Ca2Nb2O7 (calcium pyroniobate) [C2/m], (110) face, 16.4 Å thick film by r²SCAN -> surface energy 0.80 J/m2
Rb2TcCl2Br4(101) slab [I4/mmm], 5.8 Å thick film by LDA -> surface energy 0.20 J/m2
KLiS [P4/nmm], (100) surface, 4.3 Å film by PET-OMAD-S (machine-learned potential) -> surface energy 0.38 J/m2
RuNbO4(100) slab [P-42_1m], 9.6 Å thick film by GGA-PBEsol -> surface energy 1.51 J/m2
Cu2SiSeTe2 [Cmc21], (010) surface, 10.5 Å film by WC (remark: doubtful: it includes the strain energy of another functional's geometry) -> surface energy 0.19 J/m2
La6RhCo2(11-20) slab [P-31m], 3.5 Å thick film by HISS (remark: doubtful: it includes the strain energy of another functional's geometry) -> surface energy 0.89 J/m2
Sc5RhGa4 [P4/mmm], (110) surface, 7.0 Å film by r2SCAN+SOC (remark: doubtful: it includes the strain energy of another functional's geometry) -> surface energy 1.36 J/m2
MgZr2Rh [P4mm], (110) surface, 4.6 Å film by PET-OMAD-S (machine-learned potential) -> surface energy 1.38 J/m2
Fe2Ir3Zn(101) slab [P4/mmm], 5.2 Å thick film by r²SCAN (remark: doubtful: it includes the strain energy of another functional's geometry) -> surface energy 2.02 J/m2
Nb4Ir5Zn [P4/mmm], (110) surface, 8.1 Å film by HSE (remark: doubtful: it includes the strain energy of another functional's geometry) -> surface energy 2.83 J/m2
La3GaSi(100) slab [P2_1/m], 13.7 Å thick film by MS-PBEl (remark: doubtful: it includes the strain energy of another functional's geometry) -> surface energy 1.00 J/m2
Hf5Ru4Ni(110) slab [P4/mmm], 6.8 Å thick film by GGA-PBEsol -> surface energy 2.33 J/m2
RbLi2BiCl6(11-20) slab [R-3], 6.6 Å thick film by HSE (remark: doubtful: it includes the strain energy of another functional's geometry) -> surface energy 0.11 J/m2
SrZn2Ge2(100) slab [P4/nmm], 6.5 Å thick film by r²SCAN -> surface energy 0.83 J/m2
Ti2Rh3Cu(10-10) slab [P-3m1], 11.1 Å thick film by r²SCAN -> surface energy 2.43 J/m2
PbBrI [Pnma], (001) surface, 10.6 Å film by PBEsol+D3(BJ) (remark: doubtful: it includes the strain energy of another functional's geometry) -> surface energy 0.48 J/m2
Y5PtS4(100) slab [I4/mmm], 5.9 Å thick film by r²SCAN -> surface energy 1.22 J/m2
BaCu2Al(010) slab [Pmmn], 3.5 Å thick film by r²SCAN -> surface energy 1.01 J/m2
YScAs(100) slab [P4/nmm], 4.1 Å thick film by HSE (remark: doubtful: it includes the strain energy of another functional's geometry) -> surface energy 1.18 J/m2
TiTa2Ru5Al2(101) slab [P4/mmm], 12.1 Å thick film by r²SCAN -> surface energy 3.10 J/m2
CrAlF6(11-20) slab [R-3], 12.4 Å thick film by SevenNet-0 (machine-learned potential) -> surface energy 0.81 J/m2
Ag4Cu [I4/m], (110) surface, 13.4 Å film by GGA-PBEsol -> surface energy 1.26 J/m2
half-Heusler HfRuSb(110) slab, 8.8 Å thick film by GGA-PBEsol -> surface energy 1.64 J/m2
pyrite-type GeN2 [Pa-3], (110) surface, 9.9 Å film by WC (remark: doubtful: it includes the strain energy of another functional's geometry) -> surface energy 2.61 J/m2
In6Ga2Bi [C2/m], (010) surface, 9.4 Å film by HSE (remark: doubtful: it includes the strain energy of another functional's geometry) -> surface energy 0.35 J/m2
RuRhCoAl(11-20) slab [P3m1], 5.4 Å thick film by r²SCAN -> surface energy 2.28 J/m2
Fe2Co3(0001) slab [R-3m], 4.0 Å thick film by HSE (remark: doubtful: it includes the strain energy of another functional's geometry) -> surface energy 2.48 J/m2
Ni2CuAl2(11-20) slab [P3m1], 7.9 Å thick film by r2SCAN+rVV10 -> surface energy 1.94 J/m2
SrRh2Sn2(100) slab [I4/mmm], 8.8 Å thick film by r²SCAN -> surface energy 1.14 J/m2
La2FeSnO6(11-20) slab [R-3], 8.7 Å thick film by GGA-PBEsol (remark: not the ground state) -> surface energy 0.68 J/m2
PdNi3 [R-3m], (10-10) surface, 4.4 Å film by EAM (force field) -> surface energy 1.79 J/m2
Sr6GeN2(010) slab [C2/m], 10.5 Å thick film by GGA-PBEsol -> surface energy 0.44 J/m2